Simulation summary

crystal & symmetry & case & method & remark & result \\
\hline
an N vacancy with added O near the interface of Si2N2O on Si(001) & - & 0.2 Å into the Si from interface 1 & r2SCAN meta-GGA & one site in one model; shallow levels aren't counted & stable charge with the Fermi level at the VBM of Si 1 e; stable charge with the Fermi level at the CBM of Si 0.00 e \\
(0001) surface of α-Al₂O₃, hydroxylated with 15.3 bridging OH per nm² & - & reaction O-H* + O-Zr(NEtMe)3* → (O)2Zr(NEtMe)2* + HNEtMe (later ligand exchange; following O-H* + Zr(NEtMe)4 → O-Zr(NEtMe)3* + HNEtMe; the grafted Zr is bonded to one O and two OH of the surface), 1.37 nm² supercell & r²SCAN+rVV10 & charges from the smooth valence density & Bader charge of the reacting Zr atom at the transition state 2.53 e; Bader charge of the reacting N atom at the transition state -1.25 e \\
GaN(10-10), with one OH on each top Ga and one H on each top N & - & etch step *NH + HF(g) → F (on 1 Ga) + *NH-H (HF splitting its H-F bond), 0.99 nm² cell & HSE06-D3(BJ)//r²SCAN+rVV10 & not checked against measurements & adsorption energy before reaction (negative if bound) -0.78 eV; reaction energy (from the separated reactants to the product) 0.84 eV \\
Ti₅Si₃ (pentatitanium trisilicide) & No. 193 & Ar at a vacancy trap on the Ti sublattice, lowest-energy Ti site, Ar coordinated by 5 Ti and 3 Si & r2SCAN meta-GGA & rough, from a coarse k-mesh & relaxation volume 11.2 Å³ \\
Si dangling bond back-bonded to three C atoms near the interface of SiO₂ on the polar (0001) and (000-1) faces of 4H-SiC & - & 0.8 Å into the 4H-SiC from interface 1, the Si face, (0001), of 4H-SiC against SiO2, total charge +1, reaction: Si-F → bare Si + F in a nearby bond & HSE06 + transition-state theory with a kT/h prefactor & one path at one site in one model; the bonds that change differ from those named; an end point may not be fully relaxed; not checked against measurements & log10 of the reverse rate per second (at 125 °C) -11.8; log10 of the reverse rate per second (at 400 °C) -1.5 \\
β-Si3N4(0001) with 6.0 NH2 and 6.0 NH per nm² & - & gain peak (mostly the antisymmetric C-H stretch of CH2 bonded to two C) in the infrared difference spectrum (after less before, reacting groups only, field normal to the surface, 20 cm-1 line width) of the step Ru(chd)(CO)3 → Ru(chd)(CO)2* + CO (chd = 1,3-cyclohexadiene), 1.5 nm² cell & r²SCAN+rVV10 & such values missed their lab check in r2SCAN+rVV10; the product may have lower forms & harmonic wavenumber 3004 cm-1 \\
In-doped polar orthorhombic HfO₂ (Pca2₁) with In on 6.25% of cation sites and charge-compensating vacancies on 1.56% of O sites & - & (111) epitaxial film, biaxial strain of +2%, alloy modelled by one Hf₃₀In₂O₆₃ SQS, spatially uniform switching by oxygen transit through the metal planes, via Pbcm & DFT (PBEsol) & the same calculation in r2SCAN+rVV10 missed its lab check; real films switch at far lower fields & intrinsic coercive field from the path's steepest slope (forward) 18.8 MV/cm; intrinsic coercive field from the path's steepest slope (backward) 19.7 MV/cm \\
clean Rh(111) & - & band of the antisymmetric Ti-Cl stretch of Cl bonded to Rh and Ti (one mode per cell) at the reacting site after the step TiCl3* → TiCl2* + Cl* (earlier: TiCl4 dissociates at its bond to Cl), cell area 1.0 nm² & rev-vdW-DF2 & not checked against measurements; the product may have lower forms & infrared intensity (per cell, field normal to the surface) 0.0 km/mol \\